Computed values

Formula, Space group, System, Functional, Remark, Result, measured
In₃GaP₄, "R3m, #160", (0001)-plane biaxial strain: -2.4%, LAK, -, direction-averaged hole mass mh (harmonic mean) 0.265 m_e, -
ScPb₂NbO₆, "Amm2, #38", (001)-plane biaxial strain: -1.5%, r2SCAN, -, direction-averaged hole mass mh (harmonic mean) 0.597 m_e; strain energy 5.609 meV/atom; average of the two in-plane principal stresses (tension taken as positive) -4.088 GPa, -
Bi2S3, Pnma, -2% uniaxial strain along [010], LDA, -, direction-averaged hole mass mh (harmonic mean) 1.406 m_e, -
3R-gallium(II) selenide, -, (0001)-plane biaxial strain: -1.2%, r2SCAN, -, direction-averaged hole mass mh (harmonic mean) 0.339 m_e, "GaSe (phase not stated): hole mass = 0.5 m_e (density-of-states, approximate value, p-type, Hall constant)"
thallium(I) metaphosphate, "P4̄2₁c, #114", -, PBEsol, -, direction-averaged hole mass mh (harmonic mean) 1.276 m_e, -
SnPbSTe, R3m, -, PBE, -, direction-averaged hole mass mh (harmonic mean) 0.540 m_e, -
C-type lutetium disilicate, -, -, PBEsol, -, direction-averaged hole mass mh (harmonic mean) 2.748 m_e, -
ZnSO4, F-43m, -, r2SCAN, doubtful, direction-averaged hole mass mh (harmonic mean) 7.370 m_e, -
Cd₂Zn₈S₈TeSe, "Pm, #6", +1.5% strain applied along the [100] axis, PBEsol, -, "direction-averaged hole mass mh (harmonic mean) 0.306 m_e; strain energy 1.011 meV/atom; uniaxial stress (+ tensile, − compressive) 1.140 GPa", -
CsKTeCl₆, "F4̄3m, #216", (111)-plane biaxial strain: +1.5%, PBE, -, direction-averaged hole mass mh (harmonic mean) 2.502 m_e; strain energy 0.028 meV/atom; average of the two in-plane principal stresses (tension taken as positive) 0.256 GPa, -
Li₂TiMoO₆, "Pmm2, #25", -, PBE, doubtful, direction-averaged hole mass mh (harmonic mean) 1.863 m_e, -
α-silver orthovanadate, -, -, r2SCAN, -, direction-averaged hole mass mh (harmonic mean) 1.245 m_e, -
HfTiSi₂O₈, "Pmmm, #47", (010)-plane biaxial strain: -1.5%, r2SCAN, -, direction-averaged hole mass mh (harmonic mean) 2.030 m_e; average of the two in-plane principal stresses (tension taken as positive) -10.90 GPa, -
Ge₃Si₃N₈, "R3̄m, #166", (0001)-plane biaxial strain: +0.5%, RPBE, -, direction-averaged hole mass mh (harmonic mean) 0.815 m_e, -
scandium orthoniobate, "P4̄m2, #115", -, PBEsol, -, direction-averaged hole mass mh (harmonic mean) 1.404 m_e, -
PbAl₂HfO₆, "P4/mmm, #123", -, revPBE, doubtful, direction-averaged hole mass mh (harmonic mean) 2.275 m_e, -
Hf₂ZrTiS₈, "P4̄2m, #111", -, LDA, doubtful, direction-averaged hole mass mh (harmonic mean) 0.719 m_e, -
Pb₂TiSnO₆, "P4mm, #99", "(110) plane strained biaxially by +3.6%, remaining dimensions unchanged", PBEsol, -, direction-averaged hole mass mh (harmonic mean) 0.748 m_e; average of the two in-plane principal stresses (tension taken as positive) 8.501 GPa, -
Zn3GeSSe2Te, Pm, -, PBE, -, direction-averaged hole mass mh (harmonic mean) 0.558 m_e, -
Sn₄SSe₃, "Pm, #6", "under uniaxial strain of +2% in the [001] direction, other dimensions fixed", rev-vdW-DF2, doubtful, direction-averaged hole mass mh (harmonic mean) 0.380 m_e, -
KLaHf₂O₆, "Amm2, #38", -, SCAN, -, direction-averaged hole mass mh (harmonic mean) 1.374 m_e, -
CsCl-type CsBr, Pm-3m, -, r2SCAN, doubtful, direction-averaged hole mass mh (harmonic mean) 1.331 m_e, -
Mg₂CdZn₃O₆, "Cm, #8", -, PBEsol, doubtful: two programs disagree under PBEsol, direction-averaged hole mass mh (harmonic mean) 0.691 m_e, -
CdInGaO4, Imma, -2.25% biaxial strain in the (100) plane, LDA, -, direction-averaged hole mass mh (harmonic mean) 1.233 m_e, -